Simulation summary

According to rev-vdW-DF2, the band of the scissor of SiH2 bonded to Ge and Si (one mode per cell) at the reacting site after the step Si2H6(g) → Si2H5* + H* (at two bonded surface atoms (bare Ge and bare Ge)) on otherwise H-covered Si(110) (1.3 nm² cell) (remark: the product may have lower forms) has an ω_harm of 880 cm⁻¹.
According to r²SCAN+rVV10, a loss peak (mostly the O-H stretch of OH bonded to two Al; the lower in wavenumber of 2 such) in the infrared difference spectrum (after less before, reacting groups only, field normal to the surface, 20 cm-1 line width) of the step O-H* + SiH3(NSi2H6) → O-SiH3* + disilazane on hydroxylated α-Al2O3(0001), with 15.3 bridging OH per nm² (1.4 nm² cell) (remark: such values missed their lab check in r2SCAN+rVV10; the product may have lower forms) has an ω_harm of 3806 cm⁻¹.
At the RPBE at r²SCAN's lattice level, P on C's site next to interstitial O in 4H-SiC (P63mc) (4H polytype, charge -1, Cs symmetry, local vibrational mode: the only one found about its light atoms, mainly a stretch of Si-O) (remark: the structure may be metastable in r2SCAN) shows a harmonic vibrational wavenumber of 994 cm⁻¹.
At the rev-vdW-DF2 level, the band of the umbrella of CH3 bonded to Si (3 modes per cell) at the reacting site after the step O-H* + SiMe3(NMe2) → O-SiMe3* + HNMe2 on dimerized Ge(100)-(2×1) slab with one Ge–OH and one Ge–H bond per dimer (all Ge–OH on the same side of the row) (cell area 1.3 nm²) (remark: the product may have lower forms) shows an intensity-weighted band center in the harmonic approximation of 1237 cm⁻¹.
At the r²SCAN+rVV10 level, the band of the bend of OH bonded to Si (one mode per cell) at the reacting site after the step O-H* + O-Hf(NEtMe)3* → (O)2Hf(NEtMe)2* + HNEtMe (earlier: Hf(NEtMe)4 binds at O-H and loses NEtMe as HNEtMe) on a-SiO2 terminated by OH at an areal density of 4.1 nm⁻² (cell area 1.5 nm²) (remark: such values missed their lab check in r2SCAN+rVV10; one small patch, and a learned potential made the glass; the product may have lower forms) shows an ω_harm of 935 cm⁻¹.
At the DFT-r2SCAN level, Si on Ga's site next to a vacancy of In in InGaZnO4 (P2/m) (Ga and Zn ordered in rows, charge -2, C1 symmetry, local vibrational mode: the 4th highest of 4, mainly a stretch of O-Si) (remark: its lab check passed, but had no case like this) shows a harmonic vibrational wavenumber of 780 cm⁻¹, a harmonic wavenumber for ²⁸Si → ³⁰Si isotopic substitution at the Si atom of the defect of 776 cm⁻¹ and a harmonic frequency ω with an O atom 1.68 Å away from the defect's Si labeled as ¹⁸O instead of ¹⁶O of 756 cm⁻¹.
At the DFT-PBEsol level, the band of the bend of OH bonded to Hf (one mode per cell) at the reacting site before the step O-H* + HfCl4 → O-HfCl3* + HCl on hydroxylated (-111) face of monoclinic-phase HfO2 with singly coordinated OH at 2.3 nm⁻² and bridging OH at 2.3 nm⁻² (cell area 1.3 nm²) (remark: such values missed their lab check in r2SCAN+rVV10) shows an ω_harm of 686 cm⁻¹.
According to ωB97X-D3(BJ), gaseous GeH2Cl⁺ (singlet, cation of: chlorogermyl radical) has a harmonic frequency ω_1 (of 6 modes, lowest first) of 537 cm⁻¹, a harmonic frequency ω_2 (of 6 modes, lowest first) of 571 cm⁻¹, a harmonic frequency ω_3 (of 6 modes, lowest first) of 669 cm⁻¹, a harmonic frequency ω_4 (of 6 modes, lowest first) of 841 cm⁻¹, a harmonic frequency ω_5 (of 6 modes, lowest first) of 2258 cm⁻¹ and a harmonic frequency ω_6 (of 6 modes, lowest first) of 2304 cm⁻¹.
According to r²SCAN+rVV10, a gain peak (mostly the C-H stretch of CH3 bonded to N) in the infrared difference spectrum (after less before, reacting groups only, field normal to the surface, 20 cm-1 line width) of the step N-H* + SiMe3(NMe2) → N-SiMe2(NMe2)* + CH4 on β-Si3N4(0001) (NH2: 6.0 nm⁻², NH: 6.0 nm⁻²) (cell area 1.5 nm²) (remark: such values missed their lab check in r2SCAN+rVV10; the product may have lower forms) has an ω_harm of 2925 cm⁻¹.
According to ωB97X-D3(BJ), gaseous WH2⁻ (sextet, anion of: tungsten dihydride) has a harmonic frequency ω_1 (of 4 modes, lowest first) of 152 cm⁻¹, a harmonic frequency ω_2 (of 4 modes, lowest first) of 152 cm⁻¹, a harmonic frequency ω_3 (of 4 modes, lowest first) of 1292 cm⁻¹ and a harmonic frequency ω_4 (of 4 modes, lowest first) of 1552 cm⁻¹.
At the ωB97X-D3(BJ) level, gaseous AlOCl2 (name: dichlorooxoaluminium) shows a harmonic frequency ω_1 (of 6 modes, lowest first) of 146 cm⁻¹, a harmonic frequency ω_2 (of 6 modes, lowest first) of 169 cm⁻¹, a harmonic frequency ω_3 (of 6 modes, lowest first) of 224 cm⁻¹, a harmonic frequency ω_4 (of 6 modes, lowest first) of 442 cm⁻¹, a harmonic frequency ω_5 (of 6 modes, lowest first) of 647 cm⁻¹ and a harmonic frequency ω_6 (of 6 modes, lowest first) of 846 cm⁻¹.